We ran binary-encounter-Bethe (BEB) theory on G0W0 levels//ωB97X-D3(BJ) on gaseous HfEt (name: ethylhafnium) (remark: not checked against measurements) and found that its total electron-impact ionization cross section at 50 eV is 13.7 Å², its total electron-impact ionization cross section at 70 eV is 13.5 Å², its total electron-impact ionization cross section at 100 eV is 12.5 Å², its total electron-impact ionization cross section at 200 eV is 9.37 Å², its total electron-impact ionization cross section at 500 eV is 5.29 Å² and its total electron-impact ionization cross section at 1000 eV is 3.16 Å².